DFT results

Co2NbTe3 (P21/m) by r2SCAN+rVV10 => volume 23.0 A^3/atom
MnTiO4 (P2/c) by PBEsol+DMFT (remark: not the ground state) => long-time d-shell moment in the paramagnet (maximum over sites) 2.917 μB, largest instantaneous d-shell moment m_inst 3.118 μB